Task: estimate the r²SCAN result for Ba<sub>2</sub>F<sub>8</sub>LaTl (space group I-4m2).
Answer: electron mass (in the ab plane) 1.2 m_e and electron mass (along c) 41 m_e

Task: estimate the r²SCAN result for CsN<sub>2</sub>P (space group C2/c).
Answer: electron mass (normal to the ab plane) 0.38 m_e, electron mass (along a) 0.47 m_e and electron mass (along b) 0.54 m_e

Q: What does r2SCAN+rVV10 give for C<sub>17</sub>H<sub>18</sub>N<sub>4</sub>S (space group P-1)?
A: The electron mass (at 20° from the normal to the ac plane) is 1.3 m_e, the electron mass (at 9° from the normal to the ab plane) is 3.5 m_e and the electron mass (at 19° from a) is 10 m_e.

Q: What does r²SCAN give for O<sub>6</sub>RhSr<sub>3</sub>Tb (space group R-3c)?
A: The electron mass (in the ab plane) is 5.8 m_e and the electron mass (along c) is 3.6 m_e.

Task: estimate the r²SCAN result for FeH<sub>6</sub>InK (space group P312).
Answer: electron mass (in the ab plane) 1.3 m_e and electron mass (along c) 1.1 m_e

Q: What does r2SCAN+U give for BaCaVO(PO4)2 (space group P21/c)?
A: The electron mass (along b) is 15 m_e and the electron mass (along a) is 24 m_e.

Q: What does r2SCAN+rVV10 give for NH4F·NH3 (space group #29)?
A: The electron mass (along b) is 0.56 m_e, the electron mass (along a) is 0.56 m_e and the electron mass (along c) is 0.57 m_e.

Task: estimate the r2SCAN+rVV10 result for Sr3BiN (space group P63/mmc).
Answer: electron mass (in the ab plane) 0.16 m_e and electron mass (along c) 0.083 m_e

Task: estimate the r2SCAN+rVV10 result for C<sub>9</sub>H<sub>14</sub>BrNO (space group Cc).
Answer: electron mass (along b) 2.3 m_e, electron mass (at 5° from [10−1]) 3.7 m_e and electron mass (at 23° from [101]) 12 m_e

Q: What does r2SCAN+U+rVV10 give for CoI<sub>4</sub>K<sub>2</sub> (space group P2<sub>1</sub>/m)?
A: The electron mass (along c) is 6.6 m_e.

Task: estimate the r2SCAN+rVV10 result for C<sub>7</sub>H<sub>9</sub>AgF<sub>4</sub>O<sub>4</sub>S<sub>2</sub> (space group P-1).
Answer: electron mass (at 4° from c) 6.8 m_e, electron mass (at 7° from b) 24 m_e and electron mass (at 8° from the normal to the bc plane) 46 m_e

Task: estimate the r²SCAN result for Ba<sub>2</sub>O<sub>8</sub>Sn<sub>3</sub> (space group C2/m).
Answer: electron mass (along b) 0.32 m_e, electron mass (at 5° from c) 0.39 m_e and electron mass (at 5° from the normal to the bc plane) 0.49 m_e

Q: What does r2SCAN+U give for Cr<sub>2</sub>FeO<sub>24</sub>P<sub>6</sub>Ti<sub>3</sub> (space group P1)?
A: The electron mass (at 19° from [1−1−1]) is 18 m_e.

Q: What does r²SCAN give for Ba3ZnPu2O9 (space group P-3m1)?
A: The electron mass (in the ab plane) is 20 m_e.

Task: estimate the r2SCAN+rVV10 result for C<sub>6</sub>H<sub>5</sub>BrN<sub>2</sub>O (space group P2<sub>1</sub>/c).
Answer: electron mass (normal to the ab plane) 3.8 m_e, electron mass (along a) 6.8 m_e and electron mass (along b) 18 m_e

Q: What does r2SCAN+rVV10 give for Pr6CoBr10 (space group P-1)?
A: The electron mass (at 11° from [101]) is 23 m_e, the electron mass (at 14° from [11−1]) is 27 m_e and the electron mass (at 14° from [011]) is 48 m_e.